| crystal | space group | system | theory | remark | result | observed |
|---|---|---|---|---|---|---|
| GeBi2Sb2Te7 | P3m1 | Hf_Sb defect (site 1 of 2), 1 in 6 | LDA | doubtful: it includes the strain energy of another functional's geometry | energy of substitution -0.66 eV | - |
| VP | - | thin (10-10)-oriented layer, about 8 Å thick, with As for the outermost P | LDA | doubtful | magnetic moment per atom 0.00 μB per atom | - |
| Si2CN4 | Aea2 | (100) surface, 13.8 Å film | PBE | - | average nearest-neighbour interatomic distance 1.490 Å; film thickness t from the outermost nuclear positions 12.30 Å; closest atom–atom distance 1.201 Å | - |
| GaAlP2 | I-42d | (110) surface, 3.9 Å film | HSE06@PBE | - | ionization energy 6.29 eV | - |
| Cd3Sc | P63/mmc | Ta_Sc defect, 1 in 6 | PW91 | - | DOS near EF (about ±0.4 eV) 0.586 states/eV per atom | - |
| Cd4SSeTe2 | R3m | Cd_i (q = 0) defect, 32-atom cell | PBE | doubtful | total spin moment ms of the cell 0.210 μB; maximum site-projected spin moment 0.089 μB | - |
| GaScO3 | C2/m | - | PBEsol | - | computed VBM–CBM gap 3.28 eV | - |
| PbCl2-type ThS2 | - | (001) facet, 8.6 Å film | r2SCAN+D3(BJ) | doubtful: it includes the strain energy of another functional's geometry | surface energy 0.74 J/m2 | - |
| Pb3CSe | P3m1 | two-dimensional crystal, 1 layer | PET-MAD-S 1.6 (machine-learned potential) | doubtful: it includes the strain energy of another functional's geometry | ΔEf 0.47 eV per atom | - |
| Si3Ge5 | P-43m | - | GFN1-xTB (tight binding) | - | transverse sound velocity vt of the polycrystalline aggregate 3.068 km/s; ΘD (elastic) 355.9 K | - |
| ZnMgSe2 | R-3m | - | revPBE+D3(BJ) | - | computed direct gap Eg,dir 0.738 eV | - |
| D023 Al3Zr | I4/mmm | (100) facet, 8.0 Å film | PBEsol | - | average nearest-neighbour interatomic distance 2.815 Å; film thickness t from the outermost nuclear positions 6.277 Å; closest atom–atom distance 2.778 Å | - |
| α-ZrSi | - | (001) facet, 7.9 Å film | r2SCAN | - | average nearest-neighbour interatomic distance 2.564 Å; film thickness t from the outermost nuclear positions 6.786 Å; closest atom–atom distance 2.409 Å | - |
| wurtzite ZnO | P63mc | (10-10) facet, 5.6 Å film | PBEsol | - | surface energy 0.93 J/m2 | - |
| Fe3Ni3Au2 | P2/m | - | LDA | - | magnetic moment per atom 1.18 μB per atom | - |
| AgNiCuAl | P4mm | (110) surface, 4.1 Å film | PET-OMat-S (machine-learned potential) | - | surface energy 1.27 J/m2 | - |
| BiSbI6 | P312 | two-dimensional crystal, 1 layer | PBE+D3(BJ) | - | ionization energy 6.20 eV | - |
| tetradymite-type Sb2SeTe2 | R-3m | Vac_Se (q = 0) defect, 35-atom cell | LDA | - | computed energy of the lowest unoccupied state relative to the highest occupied state 0.000 eV | - |
| Al3Ni | R-3m | - | SevenNet-l3i5 (machine-learned potential) | - | ΔEf -0.24 eV per atom | Al3Ni (Pnma): formation enthalpy -150.6 kJ/mol, or -0.3902 eV/atom |
| SiC7 | P-42m | neutral Si vacancy, under -1% of biaxial strain in the (001) plane, 32-atom cell, C-rich | MS2 | doubtful: it includes the strain energy of another functional's geometry | formation enthalpy 8.03 eV | - |
| alpha-Li3N | - | Vac_Li (q = 0) defect (2-fold site), under +1% of biaxial strain in the (0001) plane, 32-atom cell | LDA | - | total spin moment ms of the cell 0.934 μB; maximum site-projected spin moment 0.138 μB | - |
| NiPdSi | F-43m | - | PBEsol | - | DOS near EF (about ±0.2 eV) 0.653 states/eV per atom; average Fermi velocity 4.763 10⁵ m/s | - |
| Cd3ZnSe4 | I-42m | - | SevenNet-l3i5+D3(BJ) (machine-learned potential) | - | V/N 24.4 A^3/atom | - |
| BiSbSeTe2 | R3m | - | revPBE+D3(BJ) | doubtful: the gap is so narrow that the bands may be crossed or inverted | computed direct gap Eg,dir 0.131 eV | - |